Simulation summary

[PBEsol ΔSCF on r2SCAN+rVV10 geometries] Si(100)-(2×1), with one OH and one H on each dimer, and every OH on the same side of the row, Cl atom (in AlCl; bonded to Al) of the adsorbed product of the step O-H* + O-AlCl2* → (O)2AlCl* + HCl (earlier: AlCl3 monomer binds at O-H and loses Cl as HCl), coverage 0.85 per nm² (remark: its lab check passed, but had no case like this; the product may have lower forms): Cl 2p3/2 binding energy (referenced to the vacuum level of the adsorbate-free surface, calibrated to one measured line) = 204.74 eV
[r2SCAN meta-GGA] NiSi (Pnma), MnP-type structure, axes b < a < c, in shear on (101) along [010], other stresses relaxed: length of the most stretched Ni–Ni bond at 0% shear strain = 2.686 Å, length of the most stretched Ni–Ni bond at 1.4% shear strain = 2.703 Å, length of the most stretched Ni–Ni bond at 3.5% shear strain = 2.731 Å, length of the most stretched Ni–Ni bond at 7% shear strain = 2.791 Å, length of the most stretched Ni–Ni bond at 8.8% shear strain = 2.830 Å, length of the most stretched Ni–Ni bond at 10.5% shear strain = 2.880 Å
[r2SCAN+rVV10] vacuum-separated Hf0.5Zr0.5O2 (010) slab containing 6 cation planes and constructed from the nonpolar orthorhombic structure (space group Pbcn), clean slab, Hf and Zr on alternating planes, indexed to a 4.9 × 5.7 × 5.2 Å bulk cell (remark: not checked against measurements): average bond length d_avg of O coordinated to 2 metal atoms at the surface with lower E_vac = 2.02 Å, mean Bader charge on O atoms coordinated by 2 cations on the lower-vacuum-level face = -1.27 e, average bond length d_avg of O coordinated to 3 metal atoms at the surface with lower E_vac = 2.08 Å, mean Bader charge on O atoms coordinated by 3 cations on the lower-vacuum-level face = -1.32 e
[r2SCAN+rVV10] clean NiAl(110), N atom (bonded to 3 C, and to Al of the surface) of intact adsorbed NMe3, adsorbed at a surface density of 1.08 × 10¹⁴ per cm²: length of the N–C bond = 1.48 Å, length of the N-Al bond to the substrate = 2.20 Å, height h above the top non-H atom of the adsorbate-free slab = 2.5 Å
[scalar-relativistic CCSD(T)] single gas-phase pair of neutral Zr and Bi atoms, ΔE = E_pair − ΣE_atom, lowest electronic state identified (remark: not checked against measurements; lacks spin-orbit coupling, which matters here): interatomic potential energy U(r) at r = 1.1 Å = 199.2 eV, interatomic potential energy U(r) at r = 1.2 Å = 134.7 eV, interatomic potential energy U(r) at r = 1.3 Å = 91.74 eV, interatomic potential energy U(r) at r = 1.4 Å = 62.61 eV, interatomic potential energy U(r) at r = 1.5 Å = 42.72 eV, interatomic potential energy U(r) at r = 1.6 Å = 29.13 eV
[detailed balance with unit sticking on r2SCAN+rVV10//rev-vdW-DF2] cyclo[C(CCH2)CHCHCHCH] adsorbed on the mixed Ru/Si-terminated (110) surface of CsCl-type RuSi (remark: the same calculation in rev-vdW-DF2 missed its lab check on binding energies): common logarithm of the desorption rate coefficient k_des in s⁻¹ at 200 °C = -10.1, common logarithm of the desorption rate coefficient k_des in s⁻¹ at 300 °C = -4.8, common logarithm of the desorption rate coefficient k_des in s⁻¹ at 400 °C = -1.2
[HSE06 ΔSCF on r2SCAN+rVV10 geometries] amorphous SiO2 surface with OH at an areal density of 4.1 nm⁻², surface O atom (bonded to Si, and to W of the adsorbate; 0.4 Å below the adsorbate-free surface's top heavy atom; one of 3 alike) beside the adsorbed product of the step O-H* + (O)2WF4* → (O)3WF3* + HF (earlier: WF6 binds at O-H and loses F as HF, then the grafted group loses F as HF to another O-H), adsorbed at a surface density of 0.69 × 10¹⁴ per cm² (remark: its lab check passed, but had no case like this; one small patch, and a learned potential made the glass; the surface is metastable, as it has a lower form; the product may have lower forms): O 1s binding energy (referenced to the vacuum level of the adsorbate-free surface, calibrated to one measured line) = 537.85 eV, XPS chemical shift of O 1s from the substrate component = -0.32 eV
[r2SCAN+rVV10] substitutional Ce_Hf defect at the (010) 180° domain wall of Pca2_1 HfO2, Pbca-like wall, tetragonal mode reversed, polar layers in registry, charge state 0, defect at (0, 0, 0) in the nonpolar parent cell, one defect per 53 Å² of wall: shortest Ce bond length at the most stable site at the domain wall = 2.13 Å, Bader charge of Ce at its most stable site at the domain wall = 2.41 e, d_min(Ce) in the preferred domain = 2.12 Å, q_Bader(Ce) in the preferred domain = 2.41 e
[RPBE] pseudomorphic Au film on Zr(0001) (remark: the same calculation in r2SCAN+rVV10 missed its lab check on wetting; the slab's magnetism may be an artefact): energy change per atom on transferring metal from its unstrained bulk to monolayer 1 (negative when it wets) = -1.04 eV, energy per atom to add ML 2, referenced to strain-free bulk metal = 0.12 eV, energy per atom to add ML 3, referenced to strain-free bulk metal = 0.20 eV, surface energy change Δγ at 1 ML, with the film metal referenced to its bulk = -1.80 J m-2, mean adatom binding energy in the first ML, gas-phase atom reference (positive = bound) = 3.49 eV, burial energy per atom of the first monolayer, below the substrate's top layer = 0.58 eV
[ωB97M-V//ωB97X-D3(BJ)] gas-phase dissociative attachment (e + FeCl2(CO)4 → CO + FeCl2(CO)3⁻) (remark: not checked against measurements): thermodynamic threshold energy at 0 K = -1.93 eV
[HSE06 hybrid DFT] β-Si3N4 (P63/m), Pd migration by the interstitial mechanism, path: the lowest for long-range travel along one line, charge 0 (remark: not checked against measurements): Em = 0.24 eV, pressure derivative of the migration barrier, dE_m/dP = 0.1 Å³, ∂Em/∂ε_biax in the (001) plane, tensile strain positive = -21 meV/%, dE_m/dε (uniaxial stress ∥ [100], tensile ε > 0) = -6 meV/%
[RPBE//rev-vdW-DF2] the reaction IrCl(CO)3* + SiI3* → Ir(CO)3* + SiClI3* on Si-terminated IrSi(011) (axes b < a < c) (remark: further bonds break past the saddle): transition-state energy relative to the separately adsorbed reactants = 1.50 eV
[r2SCAN+rVV10] uncovered Ti(0001) surface, etch step Cl2(g) → 2 Cl (each on 3 Ti) (Cl2 breaking its Cl-Cl bond), surface area of 1.19 nm² per cell (remark: not checked against measurements; no saddle was found; r2SCAN+rVV10's magnetism here may be an artefact): energy barrier from the start of the reaction path = 0.00 eV
[r2SCAN+rVV10//rev-vdW-DF2] reaction Ru(cyclo[C(CHCH3)CHCHCHCH])(EtCp)* → Ru(EtCp)* + cyclo[C(CHCH3)CHCHCHCH]* on Al-terminated RuAl(100) (remark: the same calculation in rev-vdW-DF2 missed its lab check; a bond is so stretched that an adsorbate may be little more than its pieces): ETS − EIS, with the adsorbed reactant as initial state = 0.21 eV
[rev-vdW-DF2] SiOCH(CH2N(CH3)2)(CH3) on Ni(111): minimum bond length from adsorbed-species nitrogen to surface nickel = 2.23 Å, minimum bond length from adsorbed-species silicon to surface nickel = 2.16 Å, largest C-C bond length inside the adsorbate = 1.54 Å, longest C-N bond length in the adsorbate = 1.49 Å, intra-adsorbate C–O bond length = 1.46 Å, intra-adsorbate O–Si bond length = 1.65 Å
[r2SCAN+rVV10] a parallel bilayer of MoSe2 sliding from AbA BcB to AbA CaC stacking, at -4% biaxial strain, sites lettered from the bottom, anions in capitals (remark: not checked against measurements): Frenkel-Kontorova shear soliton energy = 0.923 eV/nm, γDW (tensile, Frenkel-Kontorova) = 1.470 eV/nm, tensile soliton width (Frenkel-Kontorova model) = 7.73 nm
[LAK on r2SCAN geometries] low-density non-crystalline InGaZnO4 (mass density 5.53 g/cm³), O atom (bonded to 1 Ga and 2 Zn; 2.69 Å from the defect) at interstitial H (charge -1; as H on metal; nearest metals Zn at 1.6 Å, Zn at 1.7 Å, Zn at 2.5 Å, Zn at 2.9 Å and Zn at 3.1 Å) (remark: such values missed their lab check; a learned potential made the glass; usually not the lowest form at this charge; includes a lasting rearrangement of the glass; the sign means little, as η is near 1): NQCC C_Q for ¹⁷O = -4.29 MHz
[r2SCAN+rVV10] amorphous HfAl2O5, one He atom, at one cell's lowest site, centred 2.44 Å from the nearest atom of the undisturbed glass, closest contact He to O 2.51 Å (remark: not checked against measurements; a learned potential made the glass): incorporation energy E_inc (free-gas reference, negative means bound) = 0.14 eV, ZPE term in the dissolution energy = 0.05 eV
[RPBE//rev-vdW-DF2] an adlayer of atomic P on Al-terminated θ-CuAl2(001), 1.46 nm² cell (remark: not checked against measurements; the surface itself rearranges): mean reaction energy per adsorbate for forming the adlayer from PH3(g) and H2(g), at 5.5 nm⁻² = -1.26 eV, mean reaction energy per adsorbate for forming the adlayer from PH3(g) and H2(g), at 6.2 nm⁻² = -1.12 eV, mean reaction energy per adsorbate for forming the adlayer from PH3(g) and H2(g), at 6.8 nm⁻² = -0.98 eV, mean reaction energy per adsorbate for forming the adlayer from PH3(g) and H2(g), at 8.2 nm⁻² = -0.72 eV
[ωB97X-D3(BJ)] NbF5 + BH3 → NbHF4 + BH2F (gas-phase ligand exchange): length of the reacting Nb–F bond in the first reactant = 1.87 Å, Nb–F Mayer bond order in the first reactant (reacting bond) = 0.93, Hirshfeld charge q_Nb in reactant 1 = 1.16 e, B–H interatomic distance for the bond undergoing reaction in the second reactant = 1.20 Å, Mayer bond index for the B-H bond that reacts in the second reactant = 0.98, Hirshfeld (stockholder) charge of boron in the second reactant = 0.18 e
[RPBE on r2SCAN geometries] clean (100)-oriented tungsten surface, one impact of a neutral 15 eV He atom, incident along the normal, on a line that passes 0.55 Å from W at the top and 1.49 Å from W 1.5 Å below the top, slab at 0 K, at the moment of the greatest force on the projectile (remark: not checked against measurements; one trajectory, not a mean): E_pot relative to the resting slab plus the isolated projectile = 12.29 eV
[r2SCAN+rVV10] wurtzite GaN co-doped with Zn (4.17% of cation sites) and Si (4.17% of cation sites), unstressed, disorder represented by a single Ga44Zn2Si2N48 quasirandom cell: average effective coordination number of N = 3.9, mean interatomic distance from N to its bonded neighbors = 1.933 Å
[ωB97M-V//ωB97X-D3(BJ)] the gas-phase dissociation PH(NHMe)2⁺ → P(NHMe)2⁺ + H (remark: not checked against measurements): E_diss at 0 K = 1.08 eV
[DD-RSH-CAM] β-Ga2O3, Re_Ga, Wyckoff letter i, multiplicity 4, bonded to 6 O, mean bond length 2.00 Å: free-to-bound emission linewidth at 300 K (electron capture in charge state +2) = 0.76 eV